Q: What does r2SCAN+D3(BJ) give for Zn2MgCl6 (space group C2/m, #12) (remark: doubtful)?
A: The hole mass (harmonic mean over directions) is 1.526 m_e.

Task: estimate the HISS+SOC result for ZnLaCaSbO6 (space group Cm, #8) (remark: doubtful).
Answer: hole mass (harmonic mean over directions) 0.852 m_e

Q: What does rMS-RPBEl give for LiCaP (space group P6_3/mmc, #194)?
A: The hole mass (harmonic mean over directions) is 0.314 m_e.

Task: estimate the LDA result for Li2NaN9 (space group C2/m, #12).
Answer: hole mass (harmonic mean over directions) 2.088 m_e

Task: estimate the mBJ result for Cd6SeS5 (space group P-62m, #189) (remark: doubtful).
Answer: hole mass (harmonic mean over directions) 0.601 m_e

Q: What does AK13 give for ScCsTe2 (space group P6_3/mmc, #194)?
A: The hole mass (harmonic mean over directions) is 0.525 m_e.

Q: What does LDA give for Al2Ga2P3Sb (space group Cmm2, #35)?
A: The hole mass (harmonic mean over directions) is 0.209 m_e, the shear modulus (Hill average) is 45.91 GPa, the Young's modulus (Hill average) is 115.2 GPa, the highest zone-centre vibration of the computed cell is 417.9 cm⁻¹, the Poisson's ratio (Hill average) is 0.255 and the Vickers hardness (empirical estimate) is 6.933 GPa.

Task: estimate the PBEsol result for Zn4CdMgO6 (space group P3m1, #156).
Answer: hole mass (harmonic mean over directions) 0.577 m_e, shear modulus (Hill average) 34.18 GPa, Young's modulus (Hill average) 94.30 GPa, elastic constant C11 178.3 GPa and elastic constant C12 106.8 GPa

Q: What does TASK give for Zn4RbP3 (space group R-3m, #166)?
A: The hole mass (harmonic mean over directions) is 0.293 m_e.

Q: What does PBEsol give for NaBeP (space group P4/nmm)?
A: The hole mass (harmonic mean over directions) is 0.360 m_e, the shear modulus (Hill average) is 38.08 GPa, the Young's modulus (Hill average) is 92.25 GPa, the elastic constant C11 is 137.3 GPa and the elastic constant C12 is 22.80 GPa.

Q: What does r2SCAN+D3(BJ)-ATM give for WCdCa2O6 (space group R3, #146) (remark: doubtful)?
A: The hole mass (harmonic mean over directions) is 2.048 m_e.

Task: estimate the HISS result for Co3Mn3Zr3SiGe2 (space group Imm2, #44).
Answer: hole mass (harmonic mean over directions) 0.369 m_e and energy of mixing from ZrMnCoGe and ZrMnCoSi in the F-43m structure 0.156 meV/atom